Computed values

Q: What does PBEsol ΔSCF on r2SCAN+rVV10 geometries give for a Mo atom (in C5MoO5; bonded to 5 C, and to O of the surface) of reacted Mo(CO)6 (split into C5MoO5 (on O) and CO (on W)) on W(110), with half a layer of O in threefold hollows (2×1) (coverage 0.88 per nm²) (remark: not checked against measurements; other products may be lower; less sure for a transition metal in a compound)?
A: The core-level Mo 3d5/2 binding-energy shift (relative to Mo bonded to 6 C in gaseous hexacarbonylmolybdenum, after adding the adsorbate-free surface's work function) is -1.61 eV.